crystal & space group & case & method & remark & transverse orbital magnetoresistance Δρ/ρ at Bλ = 100 T nm (averaged over three axes) [%] & transverse orbital magnetoresistance Δρ/ρ at Bλ = 1000 T nm (averaged over three axes) [%] & longitudinal orbital magnetoresistance Δρ/ρ at Bℓ = 100 T nm, averaged over three axes [%] & longitudinal orbital magnetoresistance Δρ/ρ at Bℓ = 1000 T nm, averaged over three axes [%] \\
\hline
MoAl12 & Im-3 & r2SCAN structure & r2SCAN with spin–orbit coupling + Boltzmann transport with a constant mean free path & not checked against measurements & 4.0 & 100 & 2.2 & 38 \\